CsPdCl3 [C2/m] | r²SCAN | calculated smallest direct gap 1.775 eV
Y₂Se₃ [P3̄m1] | evGW@r2SCAN | calculated smallest direct gap 2.818 eV
Rb₂Ag₂ThO₄ [C2/m], same cell size and shape as Rb₂Na₂ThO₄ | r²SCAN | calculated smallest direct gap 1.908 eV
Sr₃SeTe₂ [P3̄m1] | DD-PBE0 | calculated smallest direct gap 3.435 eV
ordered AlP₀.₅Sb₀.₅ [Pmc2₁], under uniaxial strain of +2.4% in the [001] direction | HSE | calculated smallest direct gap 1.484 eV
BSi₂P [I4̄2d], under uniaxial strain of -1.2% in the [100] direction | v2-sregTM | calculated smallest direct gap 0.378 eV
NaGaGeSeS₃ [P1] | HSE | calculated smallest direct gap 3.639 eV
Ag₂HfCl₂Br₄ [C2/m] | DD-r2SCANH | calculated smallest direct gap 4.558 eV
SeS [P1], (010) in-plane biaxial strain of -1.5% | HSE06+D3 | calculated smallest direct gap 3.029 eV | energy relative to the unstrained cell 2.395 meV/atom | mean in-plane stress, positive in tension -0.834 GPa
ZnAlAsS [R3m], -3.6% biaxial strain parallel to (0001), zero out-of-plane strain | HSE | calculated smallest direct gap 2.386 eV
ZnO, (101̄0) in-plane biaxial strain of -0.8% | DD-r2SCANH | calculated smallest direct gap 2.815 eV [experimental value: unstrained ZnO (P63mc): band gap = 3.2 eV (bulk)]
10H-SiC [P3m1], under uniaxial strain of +0.5% in the [0001] direction | HSE | calculated smallest direct gap 4.148 eV [experimental value: unstrained SiC (3C, F-43m): smallest direct gap = 6.0 eV (298 K)]